Computed values

| compound | space group | case | method | remark | result |
|---|---|---|---|---|---|
| Ga$_{4}$Al$_{2}$P$_{3}$As$_{3}$ | #156 | uniaxial [11$\bar{2}$0] strain of -1% | r²SCAN+D3(BJ) | - | hole mass (harmonic mean over directions) 0.268 m_e |
| CsCdBr3 | P63/mmc | +1% uniaxial strain along [0001] | PBE+D3(BJ) | doubtful | hole mass (harmonic mean over directions) 0.986 m_e |
| SrPbTi$_{2}$O$_{6}$ | #225 | uniaxial [111] strain of -1.5% | PBE | doubtful | hole mass (harmonic mean over directions) 1.433 m_e |
| BaPbZr2O6 | Pmm2 | - | AM05 | doubtful | hole mass (harmonic mean over directions) 1.753 m_e |
| Ca6O4SeS | P-3m1 | - | PBEsol | - | hole mass (harmonic mean over directions) 0.552 m_e |
| SrGa$_{2}$O$_{4}$ (strontium gallate) | #9 | - | mBJ | - | hole mass (harmonic mean over directions) 2.027 m_e |
| GaSBr | #59 | - | rev-vdW-DF2 | doubtful | hole mass (harmonic mean over directions) 0.686 m_e |
| Ge$_{2}$NI | #31 | - | GLLB-SC | doubtful | hole mass (harmonic mean over directions) 0.424 m_e |
| YSc$_{4}$GaN$_{6}$ | #8 | - | AM05 | - | hole mass (harmonic mean over directions) 0.635 m_e |
| TiSi$_{2}$O$_{6}$ | #21 | - | PBE | - | hole mass (harmonic mean over directions) 2.020 m_e |
| Sr$_{2}$ZrTiO$_{6}$ | #38 | at the lattice parameters of Ba$_{2}$ZrTiO$_{6}$ | PBEsol | doubtful | hole mass (harmonic mean over directions) 1.468 m_e |
| Ga$_{3}$AlAs$_{4}$ | #156 | - | GLLB-SC | - | hole mass (harmonic mean over directions) 0.170 m_e |
| BaCl$_{2}$ (barium chloride) | #62 | -0.75% equibiaxial strain in (100) | PBEsol | doubtful | hole mass (harmonic mean over directions) 1.087 m_e |
| Tl$_{2}$CdSnTe$_{4}$ | #121 | uniaxial [110] strain of -1.5% | LDA | doubtful: the gap is so narrow that the bands may be inverted | hole mass (harmonic mean over directions) 0.421 m_e |
| Li$_{2}$NbBiO$_{6}$ | #146 | -1.5% (0001) biaxial strain, out-of-plane dimension fixed | PBE | - | hole mass (harmonic mean over directions) 2.070 m_e |
| SnWO$_{5}$ | #6 | - | PBE | doubtful | hole mass (harmonic mean over directions) 2.186 m_e |
| Cs$_{2}$TiCl$_{6}$ (cesium hexachlorotitanate) | #225 | under 1.5 GPa pressure | TASK | doubtful | hole mass (harmonic mean over directions) 1.864 m_e |
| Ga$_{5}$AlP$_{5}$As | #8 | under 0.5 GPa pressure | r²SCAN+rVV10 | - | hole mass (harmonic mean over directions) 0.253 m_e |
| CsLuC$_{2}$O$_{6}$ | #15 | under 5 GPa pressure | PBE+D3(BJ) | doubtful | hole mass (harmonic mean over directions) 3.126 m_e |
| ZrSi$_{2}$N$_{4}$ | #6 | uniaxial [010] strain of -2.4% | PBE | doubtful | hole mass (harmonic mean over directions) 1.403 m_e |
| Li$_{2}$CdSiO$_{4}$ | #12 | -1.2% equibiaxial strain in (001) | PBE | - | hole mass (harmonic mean over directions) 1.268 m_e; energy relative to the unstrained cell 1.960 meV/atom; mean in-plane stress, positive in tension -2.666 GPa |
| 2H-YCuO$_{2}$ | - | - | PBE | doubtful | hole mass (harmonic mean over directions) 1.734 m_e |
| fluorite-type magnesium fluoride | #225 | - | PBE | - | hole mass (harmonic mean over directions) 2.045 m_e |
| Sn2AsBr | Pmn21 | - | LDA | doubtful: the gap is so narrow that the bands may be inverted | hole mass (harmonic mean over directions) 0.272 m_e |